Computed values

At the r2SCAN molecular dynamics level, a recoil event initiated on the silicon sublattice of ordered Si0.5Ge0.5 (F-43m) (E_PKA = 20.6 eV, one run, T = 0 K, 144 atoms, CN = 4 (Ge), initial velocity ≈3° off [110] and 38° off the PKA→bonded neighbor vector, impact parameter b = 0.2 Å to Si 3.9 Å ahead) shows a PKA displacement at t = 36.79 fs of 3.24 Å, a PKA displacement at t = 55.46 fs of 4.50 Å, a PKA displacement at t = 82.93 fs of 5.54 Å, a PKA displacement at t = 124.53 fs of 4.53 Å, a PKA displacement at t = 187.96 fs of 4.90 Å and a PKA displacement at t = 275.71 fs of 6.44 Å.
According to r2SCAN molecular dynamics, a recoiling N atom in AlN (P63mc) (wurtzite structure, bonded to 4 Al, 192-atom cell at 0 K, kicked about 3° off the line of one of its bonds, towards that neighbour, 3° from pointing at a bonded neighbour, 71° from the c axis, on a line that passes 0.1 Å from the Al atom 1.9 Å ahead, one trajectory after a recoil of 39.1 eV) has a PKA displacement at t = 26.35 fs of 1.01 Å, a PKA displacement at t = 40.26 fs of 1.76 Å, a PKA displacement at t = 58.84 fs of 1.29 Å, a PKA displacement at t = 87.05 fs of 0.26 Å, a PKA displacement at t = 132.45 fs of 0.53 Å and a PKA displacement at t = 194.77 fs of 0.72 Å.
At the r2SCAN molecular dynamics level, a recoil event initiated on the silicon sublattice of silicon (Fd-3m) (E_PKA = 13.1 eV, single run, coordination 4 Si, 144-atom box, 0 K, recoil angle ≈3° to [111] and 3° to a PKA-to-neighbor bond vector, impact parameter b = 0.1 Å for Si 2.4 Å ahead) shows a PKA displacement at t = 3.58 fs of 0.34 Å, a PKA displacement at t = 4.82 fs of 0.45 Å, a PKA displacement at t = 7.51 fs of 0.66 Å, a PKA displacement at t = 11.07 fs of 0.86 Å, a PKA displacement at t = 16.54 fs of 0.93 Å and a PKA displacement at t = 25.19 fs of 0.81 Å.
According to r2SCAN molecular dynamics, a recoiling O atom in SiO2 (α-quartz structure, bonded to 2 Si, 180-atom cell at 0 K, kicked along [0.45 0.55 -1 -0.62], 48° from pointing at a bonded neighbour, on a line that passes 0.6 Å from the O atom 4.5 Å ahead, one trajectory after a recoil of 22.6 eV) has a PKA displacement at t = 311.69 fs of 4.60 Å.
At the r2SCAN molecular dynamics level, a recoil event initiated on the oxygen sublattice of hafnium oxide (monoclinic baddeleyite structure, axes a < b < c, β = 99°, bonded to 4 Hf, 192-atom cell at 0 K, kicked along [1 0.07 0.37], 61° from pointing at a bonded neighbour, on a line that passes 0.9 Å from the O atom 2.8 Å ahead, one trajectory after a recoil of 27.1 eV) shows a PKA displacement at t = 28.56 fs of 2.56 Å, a PKA displacement at t = 42.1 fs of 2.33 Å, a PKA displacement at t = 62.23 fs of 2.73 Å, a PKA displacement at t = 95.34 fs of 2.79 Å, a PKA displacement at t = 138.47 fs of 3.14 Å and a PKA displacement at t = 210.56 fs of 3.65 Å.
According to r2SCAN molecular dynamics, a recoil event initiated on the carbon sublattice of silicon carbide (F-43m) (single 39.1 eV recoil along [0.32 -0.48 1] in a 184-atom cell at 0 K, 4-fold Si coordination, launched 26° from the vector to a bonded neighbour, initial line of flight passing 0.8 Å from the Si atom 1.7 Å ahead) has a PKA displacement at t = 2.25 fs of 0.55 Å, a PKA displacement at t = 3.16 fs of 0.75 Å, a PKA displacement at t = 5.16 fs of 1.10 Å, a PKA displacement at t = 7.05 fs of 1.34 Å, a PKA displacement at t = 10.97 fs of 1.86 Å and a PKA displacement at t = 15.82 fs of 2.51 Å.
According to r2SCAN molecular dynamics, a recoil event initiated on the oxygen sublattice of alumina (α-Al2O3 structure type, 4 coordinating Al atoms, supercell of 190 atoms at 0 K, launched along [-0.57 1 -0.43 -0.25] with 32.6 eV of kinetic energy, 48° from the vector to a coordinating atom, O atom 4.5 Å ahead lying 1.1 Å off the recoil line, individual trajectory) has a PKA displacement at t = 2.84 fs of 0.55 Å, a PKA displacement at t = 3.99 fs of 0.77 Å, a PKA displacement at t = 5.77 fs of 1.07 Å, a PKA displacement at t = 8.39 fs of 1.46 Å, a PKA displacement at t = 12.33 fs of 1.94 Å and a PKA displacement at t = 19.06 fs of 2.68 Å.
According to r2SCAN molecular dynamics, a recoil event initiated on the germanium sublattice of germanium (Fd-3m) (single 20.6 eV recoil along [-1 0.19 0] in a 144-atom cell at 0 K, 4-fold Ge coordination, launched 47° from the vector to a bonded neighbour, initial line of flight passing 1.5 Å from the Ge atom 4.5 Å ahead) has a PKA displacement at t = 58.25 fs of 3.41 Å, a PKA displacement at t = 89.33 fs of 4.00 Å, a PKA displacement at t = 131.09 fs of 4.01 Å, a PKA displacement at t = 200.33 fs of 4.37 Å, a PKA displacement at t = 301.17 fs of 4.78 Å and a PKA displacement at t = 446.43 fs of 5.53 Å.
At the r2SCAN molecular dynamics level, a recoiling S atom in WS2 (2H polytype, bonded to 3 W, 150-atom cell at 0 K, at r2SCAN+rVV10's lattice, kicked about 3° off the line of one of its bonds, towards that neighbour, 3° from pointing at a bonded neighbour, 47° from the c axis, on a line that passes 0.1 Å from the W atom 2.4 Å ahead, one trajectory after a recoil of 17.2 eV) shows a PKA displacement at t = 445.18 fs of 5.30 Å, a PKA displacement at t = 662.82 fs of 5.64 Å and a PKA displacement at t = 991.93 fs of 5.05 Å.
At the r2SCAN molecular dynamics level, a recoil event initiated on the oxygen sublattice of magnesium oxide (Fm-3m) (E_PKA = 67.5 eV, single run, coordination 6 Mg, 184-atom box, 0 K, recoil angle ≈3° to [111] and 53° to a PKA-to-neighbor bond vector, impact parameter b = 0.2 Å for Mg 3.6 Å ahead) shows a PKA displacement at t = 28.15 fs of 2.69 Å, a PKA displacement at t = 41.48 fs of 2.66 Å, a PKA displacement at t = 63.78 fs of 2.70 Å, a PKA displacement at t = 93.21 fs of 2.92 Å, a PKA displacement at t = 138.66 fs of 2.91 Å and a PKA displacement at t = 208.02 fs of 2.65 Å.
According to r2SCAN molecular dynamics, a recoiling As atom in GaAs (F-43m) (bonded to 4 Ga, 144-atom cell at 0 K, kicked along [0.75 0.4 1], 54° from pointing at a bonded neighbour, on a line that passes 1.3 Å from the As atom 3.8 Å ahead, one trajectory after a recoil of 14.3 eV) has a PKA displacement at t = 679.82 fs of 4.19 Å.
At the r2SCAN molecular dynamics level, a recoil event initiated on the carbon sublattice of carbon (Fd-3m) (single 46.9 eV recoil along [0.69 1 -0.38] in a 184-atom cell at 0 K, 4-fold C coordination, launched 54° from the vector to a bonded neighbour, initial line of flight passing 0.8 Å from the C atom 4.3 Å ahead) shows a PKA displacement at t = 2.46 fs of 0.66 Å, a PKA displacement at t = 3.31 fs of 0.87 Å, a PKA displacement at t = 5.11 fs of 1.28 Å, a PKA displacement at t = 7.08 fs of 1.69 Å, a PKA displacement at t = 10.61 fs of 2.24 Å and a PKA displacement at t = 16.54 fs of 2.83 Å.
At the r2SCAN molecular dynamics level, a recoil event initiated on the silicon sublattice of silicon nitride (β-Si3N4 form, 0 K, 182-atom system, one knock-on event transferring 74 eV to an atom with 4 bonded N neighbours, aimed 55° away from one and about 3° away from [-1010], initial line of flight missing the N site 3.2 Å ahead by 0.9 Å) shows a PKA displacement at t = 3.5 fs of 0.77 Å, a PKA displacement at t = 5.05 fs of 1.10 Å, a PKA displacement at t = 7.2 fs of 1.53 Å, a PKA displacement at t = 11.25 fs of 2.25 Å, a PKA displacement at t = 16.58 fs of 2.87 Å and a PKA displacement at t = 24.35 fs of 3.65 Å.